Calculations on KLaPt₂O₄ [P4/mmm] (temperature: 300) with Boltzmann equation in PET-MAD, on a structure that the potential relaxed and DFT didn't yield an average phonon thermal conductivity at room temperature from Boltzmann transport with an ML potential of 6.48 W/m·K, a κL along the highest-κL direction (BTE, MLIP, 300 K) of 9.29 W/m·K, a lowest principal lattice thermal conductivity (LTC) at room temperature from a phonon BTE calculation with a machine learning potential (MLP) of 0.86 W/m·K, a max/min LTC anisotropy at room temperature (MLIP-BTE) of 10.75, an orientation-averaged phonon thermal conductivity at room temperature excluding phonon-isotope scattering (BTE with MLIP force constants) of 6.51 W/m·K and a MLIP-predicted mean relative line width of the phonon modes at room temperature from the Peierls-Boltzmann equation of 4.22 %.

With r2SCAN+U, we obtain for Rb3CuO3 [P21/c] (temperature: 300) a c-axis lattice thermal conductivity at room temperature from the Boltzmann transport equation with r2SCAN+U of 0.91 W/m·K.

With HSE06, we obtain for CsInTe₂ [I-4m2] (carriers: both) a min[E_CB2(k) − E_CB1(k)] for k near the CBM (HSE06, up to 5 eV) of 1.35 eV, a HSE06 hole effective mass along the lightest direction of 0.68 m_0, a HSE06-calculated hole mass mh along the highest-mass direction of 4.19 m_0, an assured DOS mass md* for holes from HSE06 of 0.91 m_0, a HSE06 hole complexity factor of 1.0 and an assured Nv*K* for holes (HSE06) of 1.0.

Calculations on Sc₄AsSe₃ [P6₃/mmc] with r2SCAN yield a shear modulus μ of 55 GPa and a Young's modulus of elasticity of 136 GPa.

Calculations on Sr₄GeSiB₄O₁₄ [P-4] with G0W0@r2SCAN (with r2SCAN's spin-orbit coupling added) yield a calculated G0W0+SOC direct band gap of 7.79 eV and a lowest direct bandgap relative to the fundamental bandgap (one-shot GW with spin-orbit interaction) of 0.16 eV.

With r2SCAN, we obtain for Pb₃Bi₂Te₆(10-1) surface [C2/m] a VBM depth below vacuum of 4.95 eV.

Calculations on palladium(II) bromide (PdBr₂) [Pnnm] (temperature: 600, carriers: electrons, doping: 19) with AMSET, without screening, in r2SCAN with spin-orbit coupling yield an AMSET-predicted Seebeck coefficient α at 600 K for 10¹⁹ cm⁻³ electron doping of -634 uV/K.

With r2SCAN+rVV10, we obtain for Ag₃Au₃Ta₂Te₈ [R3m] a calculated density of 7.66 g cm⁻³, a decomposition energy ΔEd (compound minus competing phases) of 7 meV/atom and a cohesive energy (E_coh) of 3.77 eV per atom.

Calculations on LaMgZnNbN₄ [I-4] with r2SCAN yield a formation energy of -1.08 eV per atom.

With OFR2, we obtain for Mn₂OsGa [F-43m] a calculated bandgap energy of 0.00 eV.

Calculations on SrY₃Te₄ [R-3m] with r2SCAN+rVV10 yield a net magnetization of 0.00 μB/atom.

With r2SCAN, we obtain for Sc₂Ti₃Sn₃ [P6₃/mcm] a transport spin polarisation Pt (negative for minority spin) of 0.00 %, a minimum directional plasma frequency of 0.86 eV, a free-carrier plasma frequency along the direction where it is highest of 1.92 eV, a ρλ product of 55.7 10⁻¹⁶ Ω m², a ρλ along the best axis of 27.2 10⁻¹⁶ Ω m² and a ρ0λ along the worst transport axis of 116.5 10⁻¹⁶ Ω m².

With r2SCAN+rVV10, we obtain for Ca₂LaY₅Te₈ [P4/mmm] a ρλ product of 17.4 10⁻¹⁶ Ω m², a ρλ along the best axis of 16.3 10⁻¹⁶ Ω m², a ρ0λ along the worst transport axis of 20.5 10⁻¹⁶ Ω m² and a transport spin polarisation Pt (negative for minority spin) of 0.00 %.

Calculations on PbHfCl6 [C2/c] with r2SCAN+rVV10 yield a calculated bandgap energy of 3.63 eV.

With r2SCAN+rVV10, we obtain for wurtzite MgS [P63mc] a hydrostatic piezoelectric coefficient dh of 1.4 pC/N, a minimum principal strain per unit electric field along the polar axis of -6.2 pC/N, a maximum shear-mode piezoelectric charge coefficient of 17.6 pC/N and a max. thickness-shear k² of 10.9 %.

Calculations on NaCl-type indium arsenide(100) surface with r2SCAN yield a work function φ of 4.70 eV. As measured, InAs (F-43m) has a work function of 4.55 eV (300 K, photoelectric emission).

With r2SCAN, we obtain for Sc₄RuGa₃ [P4/mmm] a calculated bandgap energy of 0.00 eV.

With r2SCAN+rVV10, we obtain for magnesium tin nitride (MgSnN₂) [R-3m] a r2SCAN phonon thermal conductivity in the a direction at room temperature from Boltzmann transport theory of 20.84 W/m·K, a κL along b at room temperature (r2SCAN, phonon BTE) of 20.84 W/m·K, a κL along c at room temperature (r2SCAN-BTE) of 16.05 W/m·K, a r2SCAN BTE mean free path Λ50 at 50% thermal conductivity accumulation at room temperature of 65.7 nm, a directionally averaged lattice thermal conductivity κl at room temperature for a monoisotopic composition (Peierls–Boltzmann equation, r2SCAN) of 20.11 W/m·K and a four-phonon scattering fraction for heat-carrying modes at room temperature from the Boltzmann transport equation with r2SCAN of 4.7 %.

With r2SCAN+U, we obtain for La₂Ni₂O₅ [C2/c] a r2SCAN+U BTE phonon MFP at 50% thermal conductivity accumulation at room temperature of 20.8 nm and a 4-phonon to total scattering rate ratio τ_4ph⁻¹/τ_tot⁻¹ for heat-carrying modes (phonon BTE, r2SCAN+U, 300 K) of 8.0 %.

Calculations on GaAsSe [R-3m] (temperature: 600, bands: hse06, carriers: electrons, doping: 19) with strained cells' stresses (r2SCAN+rVV10) yield a P-wave modulus (AMSET input) of 57 GPa.

With r2SCAN+U, we obtain for CoAl₂BO₆ [Pnma] (no spin) a formation energy of -2.62 eV per atom.

With r2SCAN, we obtain for CaNiCo2O6 [Cm] a formation energy of -1.69 eV per atom.

Calculations on Cu₃InO₆ [Cmmm] with r2SCAN+U yield a formation energy of -0.86 eV per atom.

Calculations on Bi(PO₃F)(IO₃) [P2₁/c] with r2SCAN+rVV10 yield a calculated density of 5.85 g cm⁻³, a decomposition energy ΔEd (compound minus competing phases) of 21 meV/atom and a cohesive energy (E_coh) of 4.12 eV per atom.